DFT results

At the PBE level, KAgGeS3 (P21) shows a theoretical bandgap energy of 1.65 eV. According to LDA, AuNiSn$_{2}$ (P-6m2) (-3.6% (0001) biaxial strain, out-of-plane dimension fixed) has a theoretical bandgap energy of 0.00 eV. According to LDA, Hf2ZrTiO8 (Cm) has a theoretical bandgap energy of 1.85 eV. According to r²SCAN, Zn2SnO4 (Pbam) (+1% biaxial strain in the (001) plane) has a theoretical bandgap energy of 1.87 eV.